Task: estimate the r2SCAN result for Zn(NO3)2 [R-3].
Answer: mean Bader basin volume (Zn) 9.2 Å³, mean Bader basin volume (N) 5.7 Å³ and mean Bader basin volume (O) 13.3 Å³

Task: estimate the r2SCAN result for CrSSb [P2$_1$3].
Answer: magnetisation 0.58 T